Formula; Space group; Case; Method; Calculated gap between filled and empty levels [eV]
Mg3Sc2SiO8; Cm; Cu substituting for Mg (site 1 of 3), 1 in 6; MS-B86bl; 1.008